Compound, Symmetry, System, Functional, Remark, Result
Gd_Hf + V_O complex at the (010)-plane 180° domain wall in Pca2₁ orthorhombic Hf0.5Zr0.5O2, -, "with the tetragonal pattern reversed and the polar layers in register, which is locally Pbca, cations ordered in planes that alternate along c, charge +1, defect at (0, 0, 0) and (0.25, -0.25, -0.25) of the non-polar parent's cell, 3-fold O site, one defect per 53 Å² of wall", r2SCAN on r2SCAN+rVV10 geometries, "not checked against measurements; the defect partly reverses its neighbours; the defect changes its form as the wall passes; a layer can be half reversed, so the wall's places are only nominal; the defect's form is only metastable; uncorrected for its images' field, which can attract the wall", "trapping energy of the defect at the domain wall, positive if attractive -0.060 eV"
an adlayer of atomic C on Mo/N-terminated β-Mo2N(001), -, 1.08 nm² cell, optB88-vdW//rev-vdW-DF2, not checked against measurements; the surface itself rearranges, "mean formation energy per adsorbate at 6.5 per nm², against CH4(g) and H2(g) 1.04 eV; mean formation energy per adsorbate at 7.4 per nm², against CH4(g) and H2(g) 1.15 eV"
Cu_4 cluster on the clean TaC(100) surface, -, no reaction with the surface, RPBE, the same calculation in r2SCAN+rVV10 missed its lab check, energy of the heaped or upright form less the flat-lying form 0.34 eV
CH2CHCHC adsorbed on Si-terminated C49-TiSi2(021) (axes a < c < b), -, -, RPBE//rev-vdW-DF2, the same calculation in rev-vdW-DF2 missed its lab check, energy of formation from CH4(g) and H2(g) 5.29 eV
gaseous Si(NCO)3, -, name: tris(isocyanato)silicon, binary-encounter-Bethe (BEB) theory on Hartree-Fock orbitals with an ωB97M-V threshold, not checked against measurements, Maxwellian EII rate coefficient at kT_e = 2 eV 2.2e-16 m³/s; Maxwellian EII rate coefficient at kT_e = 3 eV 1.7e-15 m³/s; Maxwellian EII rate coefficient at kT_e = 5 eV 1.2e-14 m³/s; Maxwellian EII rate coefficient at kT_e = 10 eV 7.4e-14 m³/s
near-interface H interstitial in GeO2/Ge(001), -, "1.7 Å into the amorphous GeO2 from interface 1, bonded to 1 O at charge +1, bonded to 1 H at charge -1, Fermi level at the VBM of Ge, against H2 molecules", hybrid DFT (HSE06), one site in one model; its rebonding leaves an atom further out short of a bond; the defect moves or rebonds away from this site; its depth differs with its charge; not checked against measurements, "ΔEf, charge state -1 0.84 eV"
gaseous ScCl3(CO), -, name: carbonyltrichloroscandium, PBE0-D3(BJ)//ωB97X-D3(BJ), not checked against measurements, vertical IE 10.87 eV; adiabatic ionization potential 10.43 eV; electron affinity at the fixed neutral geometry 1.32 eV; electron affinity E(optimized neutral) − E(optimized anion) 2.08 eV; vertical electron detachment energy of the anion 2.76 eV
low quartz (silica), -, "N–C defect pair (NO–CSi), charge 0, spin 1/2, about C1 symmetry, nucleus: N with 1 C at 1.43 Å and 1 Si at 1.74 Å, part of the defect and with the most spin", r2SCAN on HSE06 geometries, -, ¹⁴N quadrupole coupling constant e²qQ/h -5.63 MHz; site spin magnetisation (Voronoi-cell integration) 0.846 electrons
monoclinic hafnia, P2_1/c, "H on the O site (HO), net defect charge -1, hydrogen shifted from the triply coordinated oxygen position on relaxation", DFT (r2SCAN), -, distance r(H–Hf) to the nearest Hf (counting atoms neighbouring H or its initial position) 2.02 Å; stretching constant k(H–Hf) for the nearest Hf among atoms neighboring H or its starting site 2.6 eV/Å²; hydrogen–hafnium separation (2nd closest Hf atom neighbouring H or its initial position) 2.12 Å; longitudinal force constant between H and the 2nd nearest of the Hf atoms neighboring it or its starting site 1.4 eV/Å²; hydrogen–hafnium separation (3rd closest Hf atom neighbouring H or its initial position) 2.13 Å; stretching constant k(H–Hf) for the 3rd nearest Hf among atoms neighboring H or its starting site 0.6 eV/Å²
Al on Ga's site with added F near the interface of amorphous Al2O3 on amorphous InGaZnO4, -, 0.4 Å into the amorphous InGaZnO4 from interface 1, hybrid DFT (HSE06), one site in one model; a metastable level; the glass itself may hold the carrier; includes a wider rearrangement of the stack; this method missed its lab check, (+2/+1) charge transition level above the a-InGaZnO4 VBM 2.23 eV; (+1/0) charge transition level above the a-InGaZnO4 VBM 2.02 eV; (0/-1) charge transition level above the a-InGaZnO4 VBM 0.90 eV
an isolated pair of neutral K and Hg atoms, -, "lowest electronic state found, positive if the Hg end is positive", scalar-relativistic r2SCAN, -, μ(R = 1.3 Å) -5.17 D; μ(R = 1.4 Å) -5.71 D; μ(R = 1.5 Å) -6.06 D; μ(R = 1.6 Å) -6.29 D; μ(R = 1.8 Å) -6.52 D; μ(R = 2 Å) -6.64 D
"the aqueous conversion of [Zn(H2P2O7)(H2O)4] (octahedral, singlet, ligand bound by 2 phosphoryl O, protonated at phosphoryl O ×2) to [Zn(H2P2O7)(H2O)5] (octahedral, singlet, ligand bound by 1 phosphoryl O, protonated at phosphoryl O ×2)", -, "balanced by liquid water; ligand, in any protonation state: pyrophosphate", ωB97M-V/SMD//B3LYP-D4 with 12 explicit outer waters and a learned potential's vibrations, not checked against measurements; unsure by about 10 kJ/mol, "standard Gibbs energy change (ΔG°, 25 °C) 8.0 kJ mol⁻¹"